Computed values

| Compound | Symmetry | Method | Result |
|---|---|---|---|
| Cs₂RaI₄ | C2/m, no. 12 | r2SCAN with spin–orbit coupling | valence-band spin-splitting energy 0.00 meV; valence-band spin-splitting constant 0.00 eV Å; CB spin splitting 0.00 meV; SOC-induced spin-splitting parameter α (conduction band) 0.00 eV Å |
| KAg₂Cl₃ | Cmcm, no. 63 | r2SCAN with spin–orbit coupling | valence-band spin-splitting energy 0.00 meV; valence-band spin-splitting constant 0.00 eV Å; CB spin splitting 0.00 meV; SOC-induced spin-splitting parameter α (conduction band) 0.00 eV Å |
| Na₃RhCl₆ (sodium hexachlororhodate) | P3̄1c, no. 163 | r2SCAN with spin–orbit coupling | valence-band spin-splitting energy 0.00 meV; valence-band spin-splitting constant 0.00 eV Å; CB spin splitting 0.00 meV; SOC-induced spin-splitting parameter α (conduction band) 0.00 eV Å |
| Y4TiO4Se4 | C2/m | r2SCAN with spin–orbit coupling | valence-band spin-splitting energy 0.00 meV; valence-band spin-splitting constant 0.00 eV Å; CB spin splitting 0.00 meV; SOC-induced spin-splitting parameter α (conduction band) 0.00 eV Å |
| CsAgSeBr₆ | P312, no. 149 | r2SCAN with spin–orbit coupling | valence-band spin-splitting energy 66 meV; CB spin splitting 150 meV |
| Ac3TaO7 | Cmcm | r2SCAN with spin–orbit coupling | valence-band spin-splitting energy 0.00 meV; valence-band spin-splitting constant 0.00 eV Å; CB spin splitting 0.00 meV; SOC-induced spin-splitting parameter α (conduction band) 0.00 eV Å |
| Na₃LiTh₂Te₆ | C2/m, no. 12 | r2SCAN with spin–orbit coupling | valence-band spin-splitting energy 0.00 meV; valence-band spin-splitting constant 0.00 eV Å; CB spin splitting 0.00 meV; SOC-induced spin-splitting parameter α (conduction band) 0.00 eV Å |
| C₁₈H₂₀O₈P₂Pb | C2, no. 5 | r2SCAN with spin–orbit coupling | valence-band spin-splitting energy 0.00 meV; CB spin splitting 2 meV |